DFT results

CaRhCoP₂(100) surface (I4̄m2), 3.9 Å film by DFT-r2SCAN → net magnetization 0.0 μB per atom
In₂AlN₃ (I4̄m2) by DFT-r2SCAN → calculated bandgap 0.9 eV
AuGaTe₃(010) surface (P1̄), 12.8 Å film by PET-OMat-S+D3(BJ) (machine-learned potential) → surface energy per unit area 0.4 J/m^2
AcScO₃ (R3̄c), neutral O vacancy (V_O), 40-atom cell, from the pure elements by DFT-PBEsol → defect formation enthalpy ΔH_f 6.4 eV
Fe₄Pd₂Pt₃ (Fmm2) by DFT-r2SCAN → enthalpy of formation -0.2 eV/atom
In3Ga5N4As4 (P3m1) by GAM → enthalpy of formation 0.2 eV/atom
ordered Ba₀.₅Ca₀.₅S(112̄0) surface (P6₃/mmc), 4.2 Å film by DFT (LDA) → electron affinity 1.1 eV
MgSc₂SnN₄ (Pmm2), neutral N vacancy (V_N) (next to 2 Mg, 2 Sc and 1 Sn), 32-atom cell, from the pure elements by r2SCAN+D3(BJ)-ATM → defect formation enthalpy ΔH_f 2.4 eV